Calculated properties

* CaIr2In2 (I4/mmm), uniaxial strain ε = +2% along [001]: PBEsol DOS near E_F (about ±0.2 eV) 0.456 states/eV per atom, energy relative to the unstrained structure 2.236 meV/atom, uniaxial stress σ (positive in tension) 1.633 GPa
* LuPt3Ge (P4mm): optB88-vdW DOS near E_F (about ±0.2 eV) 0.356 states/eV per atom
* Co4NiCu3 (R-3m), P = 7.5 GPa: MS1 DOS near E_F (about ±0.2 eV) 0.515 states/eV per atom, near-E_F spin polarization -43.31 %, highest spin moment of any atom 1.863 Bohr magnetons
* Mn4Co3Ni (I4/mmm): HSE12s DOS near E_F (about ±0.2 eV) 0.626 states/eV per atom, near-E_F spin polarization -76.57 %, highest spin moment of any atom 3.783 Bohr magnetons